Computed values

crystal; symmetry; system; theory; remark; volume [Å3/atom]
CaLa2InS; P4/mmm; -; r²SCAN; -; 32.4
CaRhO6I; P312; -; r²SCAN; -; 12.9
BaRuNiGe2; I-4m2; -; GGA-PBEsol; -; 19.9
VCr3B2; Fmm2; under uniaxial strain of +0.8% in the [001] direction; r2SCAN+rVV10; -; 9.5
WMo2; Cmcm; -; SevenNet-0 (machine-learned potential); -; 16.1
molybdenum diphosphide (MoP2); C2/m; 12 GPa; HSE; -; 13.5
BaSc2S2Se2; Cccm; -; MACE-MPA-0 (machine-learned potential); -; 30.7
ordered TiRh2Si0.5Ge0.5; Cmmm; -; GGA-PBEsol; doubtful: it relaxed to a cell whose proportions differ from the given one's by over 8%; 13.6
Cs2CaMgSb2; P-4m2; -; GGA-PBEsol; -; 38.3
ordered Ti2Mo0.5W0.5C2; Pm; +1.5% biaxial strain parallel to (001); r²SCAN; -; 11.9
Ge2Si7C; R3m; -; HSEsol; -; 18.3
GePb3C3Sn; Cm; -; r²SCAN; -; 20.8